{"formula": "Si(111), with one CH3 on each top Si atom", "case": "recoil ejection of CH3 from the surface, kick along the outward normal to the group CH3 as a whole, which has 1 C-Si bond to the surface and whose C lies 0.40 Å below the highest atom, 1.15 nm² cell at 0 K, one trajectory after a recoil of 3.687 eV", "xc": "r²SCAN molecular dynamics", "out-of-plane translational kinetic energy of the CH₃ group at time 8.21 fs [eV]": 2.64, "out-of-plane translational kinetic energy of the CH₃ group at time 18.71 fs [eV]": 1.37, "out-of-plane translational kinetic energy of the CH₃ group at time 32.21 fs [eV]": 0.69, "out-of-plane translational kinetic energy of the CH₃ group at time 51.71 fs [eV]": 0.38, "out-of-plane translational kinetic energy of the CH₃ group at time 77.21 fs [eV]": 0.23}
{"formula": "α-cristobalite SiO2(101) with 4.9 OCH3 per nm²", "case": "recoil ejection of CH3 from the surface, 1.63 nm² cell, 0 K, one simulation of a 6.186 eV kick along the outward normal to the whole CH₃ unit, which is anchored by 1 C-O bond and whose C sits 1.02 Å below the top atom", "xc": "r²SCAN molecular dynamics", "out-of-plane translational kinetic energy of the CH₃ group at time 157.25 fs [eV]": 0.10, "out-of-plane translational kinetic energy of the CH₃ group at time 196.25 fs [eV]": 0.15}